First-principles data

[r2SCAN meta-GGA] low-density amorphous InGaZnO4 (5.24 g/cm³), O atom (neighbours Ga at 1.87 Å (which has 4 O), Zn at 1.90 Å (4 O), Zn at 1.91 Å (4 O)), quenched structure 4, no defects (remark: not checked against measurements; a learned potential made the glass): initial-state O 1s core-level shift (CLS) from the mean O binding energy in the defect-free film = -0.01 eV